DFT-PBEsol gives neutral antisite Y on the Sc sublattice (Y<sub>Sc</sub>) in ScYO<sub>3</sub> [C2/m] (30-atom cell) a mean radial shift ⟨Δr⟩ of the defect's first neighbours (negative if inward) of 0.085 Å and a largest displacement of a host atom of 0.171 Å.
DFT-PBE gives TiAl [P-6m2] an average volume per atom of 17 Å^3/atom.
AM05 gives OsRu3GeSn3 [P1] a theoretical energy band gap of 0.0 eV.
DFT-PBE gives the (111) CuRu<sub>3</sub> surface [Pm-3m] (4.3 Å film) a theoretical energy band gap of 0.0 eV.
DFT-PBEsol gives an Al atom occupying a Si lattice site (Al<sub>Si</sub>) in MgSiO<sub>3</sub> [C2/m] (16.7% Al) a net μ<sub>spin</sub> per cell of 1 Bohr magnetons and a largest atomic spin magnetic moment of 0.346 Bohr magnetons.
DFT-r2SCAN gives CoPdNiSi6 [Imm2] an average volume per atom of 14 Å^3/atom.
DFT-r2SCAN predicts that the (001) ZrSi2-type HfGe<sub>2</sub> surface (7.4 Å film) has a work function Φ of 4.3 eV.
DFT-PBEsol predicts that the (010) Ge<sub>2</sub>Sb<sub>2</sub>Se<sub>5</sub> surface [Cm] (11.2 Å film) has an ionization energy of 4.5 eV.
DFT (LDA) predicts that Al4Se3S [P3m1] (under +3% of biaxial strain in the (0001) plane) has a theoretical maximum gap around the Fermi energy of 0.939 eV and a theoretical energy gap between occupied and unoccupied states of 0.939 eV.
DFT-HSE06 gives a two-dimensional structure of Bi<sub>2</sub>Sb<sub>4</sub>Se<sub>9</sub> an EA of 4.9 eV.
DFT (LDA) predicts that MoReS3Se [Pmn21] has a density of states N(E) averaged over approximately E<sub>F</sub> ± 0.4 eV of 0.422 states/eV per atom.
optB86b-vdW gives Bi substituting for Ge (next to 1 C) in Ge3Si2C [Cm] (1 in 18) (remark: doubtful: it includes the strain energy of another functional's geometry) a substitution energy E<sub>sub</sub> of 1.7 eV.
DFT-PBE gives Pd substituting for Pt in PtInGa [F-43m] (1 in 8) (remark: doubtful: it includes the strain energy of another functional's geometry) a substitution energy E<sub>sub</sub> of 0.3 eV.
DFT (LDA) gives a N atom occupying a S lattice site (N<sub>S</sub>) in defect chalcopyrite ZnGa<sub>2</sub>S<sub>4</sub> [I-4] (1 in 20) (remark: doubtful: it includes the strain energy of another functional's geometry) a substitution energy E<sub>sub</sub> of 2.2 eV.
PBE+D3(BJ) gives a N atom occupying a S lattice site (N<sub>S</sub>) in ordered AlSe<sub>0.5</sub>S<sub>0.5</sub> [P-6m2] (1 in 8) (remark: doubtful: the moment doesn't fit the electron count, so bands are partly filled on this k-mesh) a net μ<sub>spin</sub> per cell of 0.557 Bohr magnetons and a largest atomic spin magnetic moment of 0.076 Bohr magnetons.
DFT-PBEsol gives the (110) surface of chalcopyrite MgSiN2 [I-42d] (9.8 Å film) an EA of 2.8 eV.